DFT-LDA gives a (110)-oriented surface of NaCl-type sodium bromide (d_slab = 8.4 Å) a valence band maximum below the vacuum level of 6.19 eV.
HSE predicts that a (11-20)-oriented surface of Mg5S4Se (R3m) (d_slab = 6.0 Å) has a valence band maximum below the vacuum level of 6.64 eV.
DFT-LDA predicts that a (110)-oriented surface of KNaH2 (P4/mmm) (d_slab = 15.4 Å) has a valence band maximum below the vacuum level of 3.81 eV.
GGA-PBE predicts that a (100)-oriented slab of GaAlO3 (thickness: approx. 12 Å, indexing: ordered cell, substitution: In for outermost Al) has a valence band maximum below the vacuum level of 6.57 eV.
GGA-PBE gives a (101)-oriented surface of rutile germania (P4_2/mnm) (d_slab = 9.7 Å) a valence band maximum below the vacuum level of 7.33 eV.
optB86b-vdW gives a nanosheet of aluminium oxychloride (Pmmn) (3-layer slab) a valence band maximum below the vacuum level of 7.95 eV.
GGA-PBEsol predicts that the neutral S_Se defect (site 2 of 2) in a sheet of Mo3S4Se2 (supercell of 27 atoms) (remark: doubtful) has a valence band maximum below the vacuum level of 5.72 eV.
GGA-PBE predicts that the (100) surface of Cd4HgS5 (I-4m2) (6.3 Å film) has a valence band maximum below the vacuum level of 5.78 eV.
PBE+D3 gives a (101)-oriented surface of defect stannite zinc indium selenide (I-42m) (d_slab = 5.2 Å) a valence band maximum below the vacuum level of 6.27 eV.
HSE06@PBE gives a nanosheet of WMoSe4 (Pmma) (1-layer) a valence band maximum below the vacuum level of 5.32 eV.
GGA-PBE predicts that a (010)-oriented surface of barium diselenide (C2/c) (d_slab = 7.2 Å) has a valence band maximum below the vacuum level of 3.50 eV.
GGA-PBE predicts that a (110)-oriented surface of roquesite (copper indium sulfide) (d_slab = 5.9 Å) has a valence band maximum below the vacuum level of 5.20 eV. Experimentally, CuInS2 (I-42d) has an ionisation energy of 5.05 eV.
HSEsol predicts that the (0001) surface of α-quartz SiO2 (P3221) (5.5 Å film) has a valence band maximum below the vacuum level of 9.60 eV. In the lab, SiO2 (amorphous) shows an ionisation energy of 9.4 eV.
PBEsol+D3(BJ) predicts that a nanosheet of Ga2TeSe (P3m1) (4-layer slab) (remark: doubtful) has a valence band maximum below the vacuum level of 4.25 eV.
revPBE+D3(BJ) predicts that a (11-20)-oriented surface of sodium bismuth sulfide (R-3m) (d_slab = 16.3 Å) has a valence band maximum below the vacuum level of 4.71 eV.
HSE06@PBE predicts that a nanosheet of CdPb2Br6 has a valence band maximum below the vacuum level of 7.49 eV.